{"formula": "niobium molybdenum manganese phosphide (NbMoMn₃P₅)", "sg": "No. 156", "xc": "r2SCAN+rVV10", "ΔEf [eV/atom]": -0.69}
{"formula": "Li₄Ca₁₈Ni₅Pd₉N₉", "sg": "No. 47", "xc": "r²SCAN", "calculated density [g/cm3]": 4.41, "decomposition energy (negative if stable) [meV atom⁻¹]": 39, "cohesive energy of the solid [eV/atom]": 3.97, "DOS at EF [per eV per atom]": 0.21}
{"formula": "InSnSiN₃", "sg": "No. 9", "xc": "r2SCAN+rVV10", "calculated density [g/cm3]": 6.24, "decomposition energy (negative if stable) [meV atom⁻¹]": 214, "cohesive energy of the solid [eV/atom]": 4.58}
{"formula": "yttrium scandium telluride (YScTe₃)", "sg": "No. 62", "xc": "r2SCAN+rVV10", "mean atomic volume [A^3/atom]": 29.8}
{"formula": "BaVC", "sg": "P4mm", "xc": "r²SCAN", "calculated density [g/cm3]": 4.14, "cohesive energy of the solid [eV/atom]": 5.11, "DOS at EF [per eV per atom]": 0.527}
{"formula": "V₉In₂Bi intermetallic", "sg": "No. 165", "xc": "r²SCAN", "total magnetic moment per atom [μ_B/atom]": 0.00}
{"formula": "NiPd₃ intermetallic", "sg": "No. 194", "xc": "GGA-PBEsol", "total magnetic moment per atom [μ_B/atom]": 0.46}
{"formula": "Cs₄CI₃", "sg": "No. 166", "xc": "r²SCAN", "mean atomic volume [A^3/atom]": 48.5}
{"formula": "BaLaO2", "sg": "C2/m", "xc": "r²SCAN", "largest atomic magnetic moment [Bohr magnetons]": 0.18, "volume magnetization μ0M [T]": 0.00, "absolute value of the spin polarization at EF [%]": 0.00, "energy of the lowest non-ferromagnetic order relative to the ferromagnetic state [meV per magnetic atom]": -5}
{"formula": "W₃SiN₅", "sg": "No. 162", "xc": "r²SCAN", "calculated density [g/cm3]": 11.11, "decomposition energy (negative if stable) [meV atom⁻¹]": 115, "cohesive energy of the solid [eV/atom]": 6.47, "DOS at EF [per eV per atom]": 0.01}
{"formula": "LiY", "sg": "Pm-3m", "xc": "r²SCAN", "calculated band gap [eV]": 0.00}
{"formula": "niobium vanadium oxide (Nb₂VO₄)", "sg": "No. 1", "xc": "r2SCAN+U", "calculated band gap [eV]": 0.60}